[DFT-r2SCAN] RbLi₂InBr₅Cl (space group P1, triclinic): unit cell dimension a = 6.748 Å, unit cell dimension b = 6.760 Å, c-axis lattice parameter = 8.871 Å, density = 3.353 g/cm3, average nearest-neighbor distance = 2.693 Å, minimum first-shell coordination distance d_min of Rb = 3.272 Å
[HSE06+D3] Sb₂S₂Se (space group R-3m, rhombohedral): unit cell dimension a = 3.915 Å, c-axis lattice parameter = 28.65 Å, density = 5.064 g/cm3, average nearest-neighbor distance = 2.714 Å